- lead bismuth telluride Pb5Bi2Te8 (P-3m1, trigonal): DFT-HSE06 calculated Eg (direct) 0.95 eV
- SmHf2N3 (I4/mmm), (110) surface: the study of adsorption in HSE06+D4 (starting from r2SCAN's structures) HSE06-D4 Ead of H -0.65 eV, HSE06-D4 Ead of N -0.40 eV, HSE06-D4 adsorption energy of H relative to that of N -0.25 eV
- Rb-Ag-In compound RbAg2In3 (Cmcm, orthorhombic): DFT-r2SCAN average volume per atom 26.9 A^3/atom
- CaO3 (Aea2): DFT-r2SCAN high-frequency dielectric constant ε∞ (r2SCAN) 3.01
- K3Ta3O12B2 (P-62m, hexagonal): DFT-r2SCAN shear elastic modulus 65 GPa, modulus of elasticity 172 GPa
- TiY4Si2O9F6 (Cmcm, orthorhombic): DFT-HSE06 calculated band-gap energy 4.60 eV
- NiOsSb4 (P2/m): r2SCAN+rVV10 shear elastic modulus 67 GPa, modulus of elasticity 169 GPa
- magnesium indium telluride Mg2In2Te5 (P-3m1, trigonal): r2SCAN+rVV10 shear elastic modulus 15 GPa, modulus of elasticity 38 GPa
- nickel indium telluride Ni6InTe2 (I4mm, tetragonal): DFT-r2SCAN shear elastic modulus 52 GPa, modulus of elasticity 137 GPa
- praseodymium silicide Pr3Si2 (P4/mbm, tetragonal), (211) surface plane: DFT-r2SCAN workfunction 3.05 eV
- RbLaW2O8 (rubidium lanthanum tungstate) (C2/m, monoclinic): DFT-r2SCAN net magnetization 0.00 μ_B/atom
- TaMo (Cmmm), (110) surface: r2SCAN+rVV10 γ_surf 3.52 J m-2
- PON (I212121): G0W0 from r2SCAN quasi-particle gap from single-shot GW 8.06 eV
- BiTaO4 (bismuth tantalate) (Pbcn, orthorhombic): DFT-r2SCAN E_form -2.40 eV/atom
- InSrGeH (P3m1, trigonal): r2SCAN+rVV10 net magnetization 0.00 μ_B/atom
- calcium tin oxide Ca9Sn3O2 (P4/mmm, tetragonal): r2SCAN+rVV10 shear elastic modulus 45 GPa, modulus of elasticity 104 GPa
- half-Heusler PbNiHf, spin-paired calculation: DFT-r2SCAN E_form -0.40 eV/atom
- zinc beryllium oxide Zn2BeO3 (Cmc21, orthorhombic): r2SCAN+rVV10 average volume per atom 9.8 A^3/atom
- ZnAg2SiS4 (I-4, tetragonal): DFT-r2SCAN net magnetization 0.00 μ_B/atom
- K2MgBr4 (I4/mmm): r2SCAN+rVV10 bulk elastic modulus 22 GPa
- silver cadmium gallium telluride AgCdGaTe3 (I-42d, tetragonal): DFT-HSE06 calculated band-gap energy 1.21 eV
- LaSn5 (Immm): r2SCAN+rVV10 net magnetization 0.00 μ_B/atom
- silver magnesium gallium telluride AgMg2GaTe4 (I-42m, tetragonal): HSE06+D3 calculated band-gap energy 2.33 eV
- calcium rhodium arsenide Ca2Rh2As (Fdd2, orthorhombic): DFT-r2SCAN E_form -0.82 eV/atom